Ti2TaS5 (space group P-1) by r2SCAN+rVV10 => calculated bandgap 0.00 eV
Mg2HgCdTe4 (space group R3m, #160) by hybrid DFT (HSE06) => calculated bandgap 1.30 eV
LiMgNiMoO4 (space group I-4m2, #119) by r2SCAN+U => calculated bandgap 2.13 eV
VAsO5 (space group C2) by DFT (r2SCAN) => calculated bandgap 2.36 eV